Task: estimate the HSE06 result for the C-C pair (CSi–CSi) in β-Si3N4 (charge +1, spin 1/2, about Cs symmetry, nucleus: Si with 4 N at 1.73 to 1.79 Å, 1.79 Å from the atom with the most spin).
Answer: site spin magnetisation (Voronoi-cell integration) 0.005 electrons, spin-up minus spin-down s occupation in the atom's PAW sphere -0.004 electrons, p contribution to the site's PAW-sphere spin magnetisation -0.007 electrons and d contribution to the site's PAW-sphere spin magnetisation 0.007 electrons

Task: estimate the r2SCAN on HSE06 geometries result for interstitial Au (Au_i) in monoclinic HfO2 in P21/c (charge +2, spin 1/2, about Ci symmetry, nucleus: Hf with 7 O at 2.02 to 2.26 Å and 1 Au at 2.61 Å, 2.61 Å from the atom with the most spin, mean of 2 alike) (remark: this charge is never the stable one).
Answer: site spin magnetisation (Voronoi-cell integration) -0.007 electrons

Task: estimate the HSE06 result for a vacancy of Ge in zinc-blende SiGe in F-43m (an ordered alloy, charge -2, spin 1, about D2d symmetry, nucleus: Ge with 4 Si at 2.40 to 2.43 Å, 2.43 Å from the atom with the most spin, mean of 8 alike) (remark: a lower, rearranged state exists; the state is in doubt).
Answer: site spin magnetisation (Voronoi-cell integration) 0.022 electrons, spin-up minus spin-down s occupation in the atom's PAW sphere 0.001 electrons, p contribution to the site's PAW-sphere spin magnetisation 0.008 electrons and d contribution to the site's PAW-sphere spin magnetisation 0.002 electrons

Q: What does DD-PBE0 on HSE06 geometries give for a vacancy on the O sublattice (VO) in rutile (TiO2) (charge 0, spin 1, about C1 symmetry, nucleus: Ti with 6 O at 1.98 to 2.05 Å, 5.45 Å from the atom with the most spin)?
A: The site spin magnetisation (Voronoi-cell integration) is 0.582 electrons.

Q: What does HSE06 give for the O-Pt pair (O_i–Pt_Si) in diamond cubic Si in Fd-3m (charge -1, spin 1/2, about Cs symmetry, nucleus: Si with 4 Si at 2.32 to 2.37 Å, 3.86 Å from the atom with the most spin, mean of 2 alike) (remark: sensitive to the k-mesh)?
A: The site spin magnetisation (Voronoi-cell integration) is 0.023 electrons, the spin-up minus spin-down s occupation in the atom's PAW sphere is 0.003 electrons and the p contribution to the site's PAW-sphere spin magnetisation is 0.009 electrons.

Task: estimate the PBEsol on HSE06 geometries result for the Cu-B pair (Cu_i–B_Si) in α-quartz SiO2 (charge +1, spin 1/2, about C1 symmetry, nucleus: Si with 4 O at 1.60 to 1.66 Å, 3.4 Å from the atom with the most spin).
Answer: site spin magnetisation (Voronoi-cell integration) 0.004 electrons

Task: estimate the PBEsol on HSE06 geometries result for a vacancy of O in hexagonal La2O3 in P-3m1 (charge +1, spin 1/2, on the O site with 6 La at a mean 2.73 Å, about D3d symmetry, nucleus: La with 7 O at 2.35 to 2.75 Å, 3.82 Å from the atom with the most spin, mean of 6 alike).
Answer: site spin magnetisation (Voronoi-cell integration) 0.001 electrons

Q: What does PBEsol on HSE06 geometries give for the H-Fe pair (H_i–Fe_Ga) in hexagonal GaN (charge +1, spin 5/2, about C3v symmetry, nucleus: Ga with 4 N at 1.90 to 2.01 Å and 1 Fe at 2.65 Å, 2.65 Å from the atom with the most spin, mean of 3 alike)?
A: The site spin magnetisation (Voronoi-cell integration) is 0.010 electrons.